Computed values

Q: What does r2SCAN meta-GGA give for a single La impurity atom in low-density glassy SiO2 (q = +1 e, averaged over the simulation cells) (remark: the glass is a bond-switching model)?
A: The Q_Bader(La) at the initial minimum of the migration path is 2.25 e, the total magnetisation at the starting point of the migration path is 0.0 μB, the La nearest-neighbor distance before migration is 2.11 Å and the distortion energy of the amorphous matrix in the initial state of migration is 8.33 eV.